compound  space group  theory  total magnetic moment per atom [μB/atom]
tetragonal Sn₂Fe₄TaHf  P4/mmm  r²SCAN  0.00
MoMnSb2  P63/m  r2SCAN+rVV10  0.00